Simulation summary

When CoPd3Cu2 (space group P4/mmm) is calculated with r2SCAN, the Pd–Cu nearest-neighbor distance is 2.61 Å and the Co–Pd nearest-neighbor distance is 2.62 Å. When Tl-1201 (TlBa2CuO5) is calculated with r2SCAN, the real part ε_1 of the complex permittivity for 633 nm light is 2.3 and the ε″(633 nm) is 2.7. When Y2Ru2Ga2C (space group C2/m) is calculated with r2SCAN, the ρλ product along the least favorable axis is 46.3 ×10⁻¹⁶ Ω m². We ran r2SCAN+rVV10 on C8H8Cl2CoN4 (space group I4122) and found that its abs(C_Q) for N is 3.48 MHz, its highest pure quadrupole resonance frequency of nitrogen is 2.81 MHz, its electric field gradient V_zz at Cl is 6.84 ×10²¹ V/m², its η of the EFG at Cl is 0.31, its abs(C_Q) for Cl is 13.5 MHz and its highest pure quadrupole resonance frequency of chlorine is 6.87 MHz. When ScMgPdPt (space group P4mm) is calculated with r2SCAN, the L* is 79, the CIE 1976 a* coordinate is 3, the b* value is 5 and the CIELAB chroma C* is 6. When CoNiPt (space group Imm2) is calculated with r2SCAN, the abs(C_Q) for Ni is 8.54 MHz and the highest pure quadrupole resonance frequency of nickel is 4.31 MHz. When Sr3Ag (space group Pnma) is calculated with r2SCAN, the mean atoms-in-molecules (AIM) basin volume for Sr is 35.5 Å3 and the mean atoms-in-molecules (AIM) basin volume for Ag is 65.5 Å3. When Ca4Cu3Zn (space group Pmm2) is calculated with r2SCAN, the modulus of rigidity (G) is 16.9 GPa, the Young's modulus is 44.1 GPa, the Poisson's ratio ν is 0.31, the ρ is 3.56 g/cm³, the bulk modulus −V(∂P/∂V) is 37.6 GPa and the elastic anisotropy (universal index) is 1.0.